The complex formed by a nitrogen interstitial defect and a carbon interstitial defect (N_i–C_i) in diamond cubic elemental silicon (charge 0, spin 1/2, about Cs symmetry, nucleus: Si with 4 Si at 2.33 to 2.36 Å, 5.14 Å from the atom with the most spin, mean of 2 alike) was studied in HSE06 (remark: the isotropic part lacks core polarization), where its isotropic hyperfine constant a(²⁹Si) equals -14.5 MHz and its b(²⁹Si) (A∥ = a + 2b) equals -1.84 MHz.